{"formula": "IrCuCdGa", "sg": "No. 119", "case": "fixed IrCuZnGa cell", "xc": "r2SCAN meta-GGA", "N(E) within ~0.2 eV of EF [states/eV per atom]": 0.300, "Fermi velocity averaged over the Fermi surface [10⁵ m/s]": 7.748}
{"formula": "Ti2Si", "sg": "Cmcm", "xc": "r2SCAN meta-GGA", "N(E) within ~0.2 eV of EF [states/eV per atom]": 0.877}
{"formula": "RuNi3Cu4", "sg": "No. 35", "case": "shear strain of +1.12% between the [010] and [100] directions", "xc": "DFT (PBEsol)", "N(E) within ~0.2 eV of EF [states/eV per atom]": 1.214, "near-EF spin polarization [%]": -28.29, "largest local magnetic moment (spin contribution) [μB]": 0.324, "strain energy [meV per atom]": 0.565, "τ [GPa]": 1.425}
{"formula": "VPd3", "sg": "No. 194", "xc": "DFT (PBEsol)", "N(E) within ~0.2 eV of EF [states/eV per atom]": 0.834, "near-EF spin polarization [%]": 52.97, "largest local magnetic moment (spin contribution) [μB]": 0.939, "E_MAE (easy axis > 0) [meV per atom]": -0.096, "magnetocrystalline anisotropy energy density (positive for an easy axis) [MJ/m³]": -1.089, "orbital moment of the most magnetic element [μB]": -0.002}
{"formula": "Y3Co2In3", "sg": "No. 189", "xc": "WC", "N(E) within ~0.2 eV of EF [states/eV per atom]": 0.872}
{"formula": "delafossite PdCoO2", "sg": "No. 166", "xc": "HSE06 hybrid DFT", "N(E) within ~0.2 eV of EF [states/eV per atom]": 0.077}
{"formula": "TiZrTaSe6", "sg": "No. 156", "case": "under biaxial strain of +3% in the (0001) plane, other dimensions fixed", "xc": "r²SCAN+rVV10", "N(E) within ~0.2 eV of EF [states/eV per atom]": 0.407, "strain energy [meV per atom]": 18.75, "average in-plane stress (σxx + σyy)/2 (tensile > 0) [GPa]": 4.075}
{"formula": "BaMg2Au2", "sg": "I4/mmm", "case": "-0.75% uniaxial strain along [001]", "xc": "HSE06 hybrid DFT", "N(E) within ~0.2 eV of EF [states/eV per atom]": 0.380}
{"formula": "AgAu5Ga2Bi2", "sg": "No. 156", "xc": "optB88-vdW", "N(E) within ~0.2 eV of EF [states/eV per atom]": 0.382}
{"formula": "TaPt6Ni2", "sg": "C2/m", "xc": "r2SCAN meta-GGA", "N(E) within ~0.2 eV of EF [states/eV per atom]": 0.905}
{"formula": "La2Y2Ge2O", "sg": "No. 139", "xc": "LDA (VWN)", "N(E) within ~0.2 eV of EF [states/eV per atom]": 0.993}
{"formula": "TiCu2Al", "sg": "No. 194", "case": "biaxial ε∥ = -1.5%, (0001) plane", "xc": "HSE06 hybrid DFT", "N(E) within ~0.2 eV of EF [states/eV per atom]": 0.263}